Crystal & Symmetry & System & Functional & Remark & Result \\
\hline
maricite-type AgMgO4V & - & Mo_V defect & r²SCAN with HSE06 band edges & further charges may be stable & 300 K emission peak width (FWHM) for capture of a VBM hole by the 0 charge state 0.61 eV \\
IrO8Ru3 & Immm, #71 & isolated Sn solute atom & r2SCAN meta-GGA & it replaces Ru; with a chemical potential of -1.38 eV for the replaced atom & heat of solution ΔH_sol from the pure element -2.74 eV \\
O9V2Zn4 & P21, #4 & Mn_Zn defect, on the 2a site, fractional coordinates 0.28, 0.7, 0.39 & r²SCAN with HSE06 band edges & - & 300 K emission peak width (FWHM) for capture of a VBM hole by the 0 charge state 0.60 eV \\
2H-AlN & - & Zr_Al defect & HSE06 hybrid DFT & - & 300 K emission peak width (FWHM) for capture of a VBM hole by the 0 charge state 0.62 eV \\
Si2N2O & Cmc21 & vacancy of O next to a vacancy of Si & HSE06 hybrid DFT & v_O–v_Si(-4) may not be converged; shallow levels aren't counted & lowest stable charge state -4 e \\
C9H6O8Pb2 & P-1, #2 & - & r²SCAN+rVV10 & - & minimum H–O interatomic distance 0.98 Å; minimum H–C interatomic distance 1.08 Å; minimum C–O interatomic distance 1.25 Å; closest C–C contact distance 1.39 Å; minimum Pb–O interatomic distance 2.35 Å \\
Ca2O4Ti & Pnma, #62 & V_Ca^0 defect, under Ca-rich growth conditions, 4a site at x = 0, y = 0, z = 0 & r2SCAN meta-GGA & - & defect formation energy (no ionic relaxation) 10.99 eV; change in net magnetisation 2 μ_B \\
BaNi2P2 & I4/mmm & - & r2SCAN meta-GGA & - & E_f -0.89 eV atom⁻¹ \\
(101)-oriented Cu3MgPd4 surface & P4/mmm, #123 & outermost layer MgCu, subsurface 2 Pd and, on the other side, outermost layer 2 Pd, subsurface 2 Cu & r2SCAN meta-GGA & - & γ_avg 1.83 J m-2; average isotropic surface stress (positive = tensile) 1.6 N/m \\
(010)-oriented Ba2S4Ti surface & Pnma, #62 & outermost layer S, subsurface Ba2TiS2, from the bulk band edges & HSE06 hybrid DFT & - & IP 6.26 eV \\
elpasolite Cs2NaBiF6 & Fm-3m & (100) surface, ending in Cs2F2 over NaBiF4 and, on the other side, ending in NaBiF4 over Cs2F2 & r2SCAN meta-GGA & - & γ_avg 0.28 J m-2; average isotropic surface stress (positive = tensile) 0.8 N/m \\
(001)-oriented Mo3Si4Tb2 surface & P21/c, #14 & outermost layer half a layer of Mo, subsurface Tb & r2SCAN meta-GGA & - & work function φ 3.43 eV \\
Sr3Cu3(PO4)4 & C2/c & (100) surface, ending in Cu over O and, on the other side, ending in O over Sr & r2SCAN meta-GGA & - & γ_avg 0.77 J m-2; unoccupied surface-state position below the conduction band edge 0.48 eV; average isotropic surface stress (positive = tensile) -0.2 N/m \\
InMg2N4Sb & Pmn21, #31 & V_Sb defect, in equilibrium with the competing phases the host would decompose into & r²SCAN with HSE06 band edges & further charges may be stable & defect formation energy at mid-gap 4.14 eV \\
3C-CSi & - & V_C–B_Si pair & HSE06 hybrid DFT & shallow levels aren't counted & only thermodynamically stable charge state 1 e \\
wurtzite GaN & - & V_Ga–In_Ga pair & r2SCAN meta-GGA & In_Ga–v_Ga can rearrange into a lower defect & lowest calculated energy vs. the NN pair (charge -3, separation 4.5 Å) 0.00 eV \\
(101)-oriented ordered Ba1.5Ca0.5Zn surface & P4mm, #99 & outermost layer Zn, subsurface BaCa & r2SCAN meta-GGA & - & work function φ 3.02 eV \\
Ge2P2S6 & Pc, #7 & Se_S defect, Wyckoff site 2a, (x, y, z) = (0.2, 0.07, 0.34), atomic chemical potentials minimizing the defect formation energy & r²SCAN+rVV10 with HSE06 band edges & further charges may be stable & defect formation energy of the +2 charge state for E_F at the valence band edge -0.51 eV; defect formation energy of the 0 charge state for E_F at the valence band edge 0.06 eV; defect formation energy of the -2 charge state for E_F at the valence band edge 4.22 eV \\
α-Al2O3 & - & C_O–C_Al pair & HSE06 hybrid DFT & C_Al–C_O(+5) may not be converged; the host may rearrange around C_Al–C_O(+5); a level of C_Al–C_O may be missing & total spin moment for q = +5 0 μ_B \\
C13H11CdCl2NO5 & P21 & (001) surface, ending in Cl over Cl and Cd, from the bulk band edges & r²SCAN+rVV10 & - & IP 7.84 eV \\
D8m Mo5Si3 & - & Mo diffusion via vacancies, path: the easiest & r²SCAN on a learned potential's paths & - & migration barrier 2.04 eV \\
TiNb3S6 & P6322 & (10-10) surface, ending in half a plane of Nb2S4 over TiNb2S4 & r2SCAN meta-GGA & - & local magnetic moment of the topmost Ti atoms 0.26 μ_B \\
MgO5Se2 & Pbcn, #60 & V_O defect, 8d site (0.19, 0.21, 0.16) & HSE06 hybrid DFT & further charges may be stable & (+2/+1) level relative to the valence band maximum 1.34 eV; (+2/+1) level's depth below the conduction band minimum 3.05 eV; (+1/0) level relative to the valence band maximum 1.65 eV; donor ionization energy (+1/0) 2.75 eV \\
CoP2 & P21/c, #14 & O_P defect, 4e (0.34, 0.63, 0.13), under optimal growth conditions for forming this defect & r²SCAN with HSE06 band edges & - & defect formation energy at mid-gap 1.87 eV \\